1. C2H12B2N2 (space group #14): r2SCAN+D4+SOC directionally averaged hole effective mass (harmonic mean) 1.989 m_e
2. InAl3S4 (space group P63mc): r2SCAN+D3(BJ) directionally averaged hole effective mass (harmonic mean) 0.700 m_e, optical transition energy (median) 6.087 eV
3. Ca1 Ni1 O3 (space group #221): HSE12s volume 10.4 Å³ per atom
4. β-SrSi2 (space group I41/amd): HSEsol density of states N(E) averaged over approximately E_F ± 0.2 eV 0.259 states/eV per atom
5. Al1 F6 Pd1 (space group #12): r2SCAN+rVV10 E_form -2.54 eV/atom
6. Be2 Se5 Zn3 (space group #160): DFT (r2SCAN) E_form -0.84 eV/atom
7. ordered TiNiGe0.25Si0.75 (space group #6): PET-OMat-S (machine-learned potential) shear modulus (VRH average) 83.72 GPa, VRH Young's modulus 214.6 GPa, polycrystalline Poisson's ratio ν (Hill average) 0.281, longitudinal acoustic velocity (polycrystalline average) 6.756 km s⁻¹, transverse wave speed c_T in a polycrystalline solid 3.727 km s⁻¹, Debye temperature from elastic constants 520.7 K
8. Ag2YGaGeO6 (space group C2): DFT (PBEsol) volume 14.0 Å³ per atom